Computed values

tetragonal Fe<sub>2</sub>ZnAl in I4/mmm (spins alternating (110) planes) was studied in r2SCAN, where its DOS near E<sub>F</sub> (about ±0.4 eV) equals 0.737 states/eV per atom, its spin polarisation in the vicinity of the Fermi level equals 17.61 %, its largest local spin magnetic moment μ<sub>spin</sub> equals 2.726 μB and its E − E<sub>FM</sub> (reference started ferromagnetic) equals 187.6 meV per Fe atom.
Within HSE06, rhombohedral Pd<sub>3</sub>Cu<sub>2</sub>In<sub>2</sub> in R-3m is found to have a volume of 16.0 Å³ per atom.
monoclinic VZrS<sub>2</sub>Se<sub>2</sub> in C2/m was studied in r²SCAN+D3(BJ), where its average V-site bond length (6 nearest neighbors) equals 2.460 Å.
Within r2SCAN, monoclinic AgGaSeSO<sub>8</sub> in C2/m (C2/m order with 100% unlike pairs) (remark: doubtful) is found to have a harmonic average of the effective mass of holes over crystal directions of 5.326 m0.
Within r²SCAN+SOC, rhombohedral Cu<sub>6</sub>Ga in R-3m is found to have a volume of 11.9 Å³ per atom.
tetragonal SnSi<sub>3</sub> in P-4m2 was studied in LDA (remark: doubtful: the gap is so narrow that the bands may be crossed or inverted), where its calculated lowest direct band-gap energy E<sub>dir</sub> equals 0.418 eV.
rhombohedral Co<sub>4</sub>Ag<sub>3</sub> in R-3m (+1.5% uniaxial strain along [11-20], other dimensions held) was studied in r2SCAN, where its DOS near E<sub>F</sub> (about ±0.2 eV) equals 0.626 states/eV per atom, its spin polarisation in the vicinity of the Fermi level equals -58.97 %, its largest local spin magnetic moment μ<sub>spin</sub> equals 2.005 μB, its strain-induced change in total energy equals 2.308 meV atom⁻¹ and its stress along the uniaxial loading direction (positive for tension) equals 3.443 GPa.
Within mBJ, cubic LiBa<sub>4</sub>Bi<sub>3</sub>O<sub>12</sub> in Im-3m (-1% uniaxial strain along [111]) is found to have a calculated VBM–CBM gap of 1.91 eV.